DFT results

| Compound | Theory | Remark | 0 K thermochemical limit for the reaction [eV] |
|---|---|---|---|
| TaHF2 + H⁻ channel of DEA to gaseous TaH2F2 | r2SCAN-D4//ωB97X-D3(BJ) | not checked against measurements; a ground state's spin is unsure | 2.31 |